Compound, Space group, System, Functional, Remark, Result
orthorhombic Zn4Pd4La3, Immm, -, PBEsol, -, θD from elastic constants 193.1 K
tetragonal FeTi2, I4/mmm, (110)-plane biaxial strain: +1%, PBEsol, -, atomic volume 13.8 Å³ per atom
Ca2Pd2Zn, Immm, +5.4% shear strain between [010] and [100], MACE-MPA-0 (machine-learned potential), -, energy relative to the unstrained structure 6.749 meV/atom; shearing stress 1.838 GPa
C12H6N2O2S2, P21/c, at 6 GPa, rVV10, doubtful, me* 1.40 m₀
rhombohedral Sn5S2Se2Te, R3m, "+1.6% (10-10) biaxial strain, out-of-plane dimension fixed", MACE-MPA-0 (machine-learned potential), -, energy relative to the unstrained structure 2.888 meV/atom; average in-plane stress (tensile positive) 1.211 GPa
YCO, C2/m, -, PBEsol, -, ⟨d⟩ from the Y site to its 4 NNs 2.244 Å
Ag3NbO4, I-42m, -, HSE06, -, me* 0.59 m₀
CsCl-type AlIr, -, -, revTPSS, doubtful, average vF 3.635 10⁵ m/s
tetragonal AlInIr4Mn2, P4/mmm, -, PET-OMat-S (machine-learned potential), -, atomic volume 14.7 Å³ per atom
orthorhombic ordered Si0.5Ge0.375Sn0.125, Pmm2, "+4.5% (010) biaxial strain, out-of-plane dimension fixed", B3LYP, -, computed energy gap 1.09 eV
tetragonal Ru8Si, I4/mmm, "ε_[110] = +1.2%, uniaxial", PBEsol, -, atomic volume 13.4 Å³ per atom
Hf3TaCu4, P4/mmm, -, PBEsol, -, mass density 12.73 g/cm3; average nearest-neighbor distance 2.725 Å; cell parameter a 3.179 Å; average distance from the Cu site to its first coordination shell 2.848 Å
NaAuTe2, C2/m, -1% biaxial strain in the (001) plane, r²SCAN+rVV10, -, computed energy gap 0.00 eV
monoclinic CdGeZn2O4, P2/m, -, MACE-MPA-0 (machine-learned potential), -, enthalpy of formation -1.16 eV atom⁻¹
hexagonal ZrGe, P63/mmc, starting prototype: NiAs, PET-OMAD-S (machine-learned potential), -, enthalpy of formation -0.63 eV atom⁻¹
Ag2GeSTe2, Cmc21, -0.8% uniaxial strain along [100], PBEsol, -, spectral reflectance at 589 nm 29.84 %; n(589 nm) 2.905; extinction coefficient κ (λ = 589 nm) 1.146; n(193 nm) 1.524; extinction coefficient κ (λ = 193 nm) 1.933